{"compound": "CdLi4Na2Cl8", "space_group": "I4/mmm, #139", "system": "neutral F at an interstitial site, 30-atom host supercell, chemical potentials taken from the elemental phases", "method": "PBE", "formation energy E_f [eV]": -0.90}
{"compound": "RuLaSi", "space_group": "P4/nmm, #129", "system": "neutral interstitial Si, 24-atom host supercell, chemical potentials taken from the elemental phases", "method": "PET-MAD-S 1.6 (machine-learned potential)", "formation energy E_f [eV]": 1.27}
{"compound": "Ta2LuYO8", "space_group": "C2, #5", "system": "neutral interstitial O, 24-atom host supercell, chemical potentials taken from the elemental phases", "method": "SevenNet-0 (machine-learned potential)", "formation energy E_f [eV]": 1.88}
{"compound": "Ti2HfN3", "space_group": "P-3m1, #164", "system": "neutral Ti vacancy, 24-atom host supercell, chemical potentials taken from the elemental phases", "method": "r²SCAN", "formation energy E_f [eV]": 3.08}
{"compound": "Ga3InP3As", "space_group": "P3m1, #156", "system": "neutral P on the As site, 32-atom host supercell, chemical potentials taken from the elemental phases", "method": "PBE", "formation energy E_f [eV]": -0.14}
{"compound": "magnesium metagermanate ilmenite", "system": "neutral O vacancy, 40-atom host supercell, chemical potentials taken from the elemental phases", "method": "PBEsol", "formation energy E_f [eV]": 5.05}
{"compound": "rhombohedral germanium(II) telluride", "system": "neutral Te vacancy, 32-atom host supercell, Ge-rich regime", "method": "PBEsol", "remark": "doubtful: it includes the strain energy of another functional's geometry", "formation energy E_f [eV]": 2.42}
{"compound": "SbAs7", "space_group": "Pm, #6", "system": "neutral Sb on the As site (site 5 of 7), 64-atom host supercell, Sb-rich regime", "method": "r2SCAN+D3(BJ)", "remark": "doubtful: it includes the strain energy of another functional's geometry", "formation energy E_f [eV]": 0.22}
{"compound": "CrLiAsBr", "space_group": "P3m1, #156", "system": "neutral As vacancy, 36-atom host supercell, chemical potentials taken from the elemental phases", "method": "PET-OMat-S (machine-learned potential)", "formation energy E_f [eV]": 2.05}
{"compound": "Al3In3PAs5", "space_group": "Pmm2, #25", "system": "neutral As on the In site (site 2 of 3), 24-atom host supercell, chemical potentials taken from the elemental phases", "method": "PBE+D3", "remark": "doubtful: it includes the strain energy of another functional's geometry", "formation energy E_f [eV]": 1.55}
{"compound": "C15 Ru2La", "space_group": "Fd-3m, #227", "system": "neutral Ru vacancy, 24-atom host supercell, Ru-rich regime", "method": "PET-OMat-S (machine-learned potential)", "formation energy E_f [eV]": 0.94}
{"compound": "Al5ScN6", "space_group": "Cm, #8", "system": "neutral N vacancy (site 1 of 6), 36-atom host supercell, chemical potentials taken from the elemental phases", "method": "PBEsol", "formation energy E_f [eV]": 5.16}
{"compound": "RuZr2C", "space_group": "P63/mmc, #194", "system": "neutral C vacancy, 32-atom host supercell, chemical potentials taken from the elemental phases", "method": "r²SCAN", "formation energy E_f [eV]": 2.10}
{"compound": "PtCdF6", "space_group": "R-3, #148", "system": "neutral interstitial Pt, 32-atom host supercell, chemical potentials taken from the elemental phases", "method": "PBE", "formation energy E_f [eV]": 2.96}
{"compound": "aluminium nitride (AlN)", "system": "neutral N vacancy, 36-atom host supercell, Al-rich regime", "method": "r2SCAN+D3(BJ)-ATM", "formation energy E_f [eV]": 3.52}
{"compound": "A15 Mo3Os", "space_group": "Pm-3n", "system": "neutral Mo vacancy, 32-atom cell, Mo-rich", "method": "PBEsol", "formation energy E_f [eV]": 2.60}
{"compound": "r-boron nitride", "system": "neutral N vacancy, 50-atom host supercell, N-rich regime", "method": "r2SCAN+rVV10", "formation energy E_f [eV]": 8.17}
{"compound": "wurtzite cadmium(II) telluride", "space_group": "P63mc, #186", "system": "neutral Te on the Cd site, 36-atom host supercell, Cd-rich regime", "method": "r²SCAN", "formation energy E_f [eV]": 3.76}
{"compound": "fluorite cadmium difluoride", "system": "neutral Cd vacancy, 24-atom host supercell, Cd-rich regime", "method": "WC", "formation energy E_f [eV]": 8.52}
{"compound": "rocksalt hafnium(III) nitride", "space_group": "Fm-3m, #225", "system": "neutral N vacancy, 32-atom host supercell, Hf-rich regime", "method": "PBE", "remark": "doubtful", "formation energy E_f [eV]": -0.38}
{"compound": "SnSi3Ge4", "space_group": "P1, #1", "system": "neutral Li at an interstitial site, 32-atom host supercell, chemical potentials taken from the elemental phases", "method": "TPSS", "remark": "doubtful: it includes the strain energy of another functional's geometry", "formation energy E_f [eV]": 0.06}
{"compound": "NiFe", "space_group": "R-3m, #166", "system": "neutral Fe vacancy, 32-atom host supercell, Ni-rich regime", "method": "PET-OMat-S (machine-learned potential)", "formation energy E_f [eV]": 1.55}
{"compound": "Al9NbTi2", "space_group": "P-1, #2", "system": "neutral Al vacancy (site 2 of 4), 24-atom host supercell, chemical potentials taken from the elemental phases", "method": "revPBE", "remark": "doubtful: it includes the strain energy of another functional's geometry", "formation energy E_f [eV]": 2.62}
{"compound": "Al4NiCoRu2", "space_group": "R-3m, #166", "system": "neutral Al vacancy (8-fold site), 32-atom host supercell, chemical potentials taken from the elemental phases", "method": "PBEsol", "formation energy E_f [eV]": 3.70}
{"compound": "Bi2Sb4Te9", "space_group": "P1, #1", "system": "neutral Te vacancy (site 1 of 9), 30-atom host supercell, chemical potentials taken from the elemental phases", "method": "PET-MAD-S 1.6+D3(BJ) (machine-learned potential)", "formation energy E_f [eV]": 1.66}
{"compound": "barium boride (BaB6)", "space_group": "R-3m, #166", "system": "neutral B vacancy, biaxially strained by +3% in the (111) plane, supercell of 28 atoms, barium-rich", "method": "PBEsol", "formation energy E_f [eV]": 4.02}
{"compound": "Al6NbTi", "space_group": "C2/m, #12", "system": "neutral Al vacancy (next to 8 Al, 2 Nb and 2 Ti), 24-atom host supercell, chemical potentials taken from the elemental phases", "method": "PBE", "remark": "doubtful: it includes the strain energy of another functional's geometry", "formation energy E_f [eV]": 2.36}
{"compound": "SnGeO2", "space_group": "P4/nmm", "system": "neutral Ge vacancy, 32-atom cell, from the pure elements", "method": "r2SCAN+rVV10", "formation energy E_f [eV]": 0.84}
{"compound": "AuAg3Mg4", "space_group": "Im-3m, #229", "system": "neutral Mg on the Ag site, 64-atom host supercell, chemical potentials taken from the elemental phases", "method": "r²SCAN", "formation energy E_f [eV]": 0.42}
{"compound": "RuB2", "space_group": "Pmmn", "system": "neutral B interstitial, 24-atom cell, Ru-rich", "method": "SevenNet-0 (machine-learned potential)", "formation energy E_f [eV]": 2.29}
{"compound": "Zn4Cd3MgO8", "space_group": "P3m1, #156", "system": "neutral O vacancy (next to 3 Cd and 1 Zn), 32-atom host supercell, chemical potentials taken from the elemental phases", "method": "PBE+D3(BJ)", "remark": "doubtful: it includes the strain energy of another functional's geometry", "formation energy E_f [eV]": 1.90}
{"compound": "TiSrLiH6", "space_group": "F-43m, #216", "system": "neutral Ti vacancy, 36-atom host supercell, chemical potentials taken from the elemental phases", "method": "revPBE", "remark": "doubtful: it includes the strain energy of another functional's geometry", "formation energy E_f [eV]": 4.07}